DFT results

With DFT (r2SCAN), we obtain for an O atom (bonded to 1 In, 1 Ga and 2 Zn; 2.64 Å from the defect) at an O vacancy holding two H (charge 0; as two H on metals; the missing O was bonded to 2 In, 1 Ga and 1 Zn; nearest metals In at 2.0 Å, Ga at 2.3 Å, In at 2.5 Å, Zn at 2.5 Å and Zn at 3.4 Å) in InGaZnO₄ in a low-density amorphous state at 4.75 g/cm³ (remark: not checked against measurements; a learned potential made the glass; with the core hole its sign may differ) an initial-state O 1s binding-energy shift (relative to its element's mean in the defect-free film) of 0.55 eV and an initial-state O 1s binding-energy shift (relative to the same atom without the defect) of 0.25 eV.
Calculations on a Hf atom (bonded to 3 N and 5 C, and to O of the surface) of intact adsorbed HfCp(NMe2)3 on Ru(0001) with a quarter monolayer of atomic oxygen adsorbed at hcp hollows in a (2×2) arrangement (coverage = 0.99/nm2) with r²SCAN ΔSCF on r²SCAN+rVV10 geometries (remark: its lab check passed, but had no case like this; its calibration, in a metal, may not carry over; less sure for a transition metal in a compound) yield a core-level Hf 4f7/2 binding energy (from the Fermi level, calibrated to one measured line) of 15.74 eV.
Calculations on wurtzite AlN alloyed with Mg and Si at 8.33% and 8.33% of the cation sites, respectively ((0001) layer biaxially strained by +2%, one Al₄₀Mg₄Si₄N₄₈ quasirandom cell, no configurational averaging) with DFT (r2SCAN) (remark: the same calculation in r2SCAN+rVV10 missed its lab check) yield an optical permittivity perpendicular to c of 4.26 and an optical permittivity along c of 4.42.
With r²SCAN+rVV10//rev-vdW-DF2, we obtain for the reaction Zr(N(CH3)2)* + H* → Zr* + HN(CH3)2* on Si-terminated ZrSi2(021) (axes c < a < b) (remark: this method puts whole depositions too far uphill) a reaction energy (each species adsorbed separately) of 0.98 eV.
Calculations on an O atom (bonded to 1 In, 2 Ga and 1 Zn at 1.91 to 2.24 Å) in amorphous In-Ga-Zn oxide (In:Ga:Zn = 1:2:1) (defect-free, quenched sample 3) with LAK on r²SCAN geometries (remark: such values missed their lab check; a learned potential made the glass) yield a quadrupole coupling C_Q of ¹⁷O of -2.84 MHz.
Calculations on the gas-phase reaction Ta(SiMe3)Cl4 → TaCl4 + SiMe3 with a collision-limit estimate on CCSD(T)//PBE0-D3(BJ) (remark: not checked against measurements) yield a log10 of an upper bound on the high-pressure rate constant in s⁻¹ (200 °C) of -3.4, a log10 of an upper bound on the high-pressure rate constant in s⁻¹ (300 °C) of 0.5 and a log10 of an upper bound on the high-pressure rate constant in s⁻¹ (400 °C) of 3.2.
With RPBE, we obtain for fcc Ir(111) / ≈10 Å melt-quenched a-W₂C / fcc Ir(111) (minimum energy among 3 small samples, stack listed from the bottom, parallel close-packed rows, electrodes aligned with each other) (remark: the same calculation in r2SCAN missed its lab check; a learned potential made the glass) a rigid work of separation (at the weakest rigid cut) of 3.37 J/m², a relaxed work of separation (at the weakest rigid cut) of 3.21 J/m², a rigid work of separation (between the lower Ir and the W2C) of 5.25 J/m² and a rigid work of separation (between the W2C and the upper Ir) of 5.23 J/m².
With PBE0-D3(BJ) on r²SCAN+rVV10 geometries, we obtain for one Kr atom in amorphous Si₂₈B₂₄N₅₄C₈H₁₀ cell representing SiBCN with 8 at.% H (at the bottleneck window of one cell, a ring made up of 3 Si, 4 B, 1 C and 6 N, centered 1.44 Å from the nearest atom of the guest-free glass, shortest contact r(Kr···H) = 2.46 Å) (remark: not checked against measurements; the glass is a bond-switching model; bonds of the glass change) a barrier to permeation (highest point of the easiest path through the glass, relative to the free gas) of 3.10 eV and a barrier to diffusion (highest point of the easiest path through the glass, relative to the lowest site) of 3.53 eV.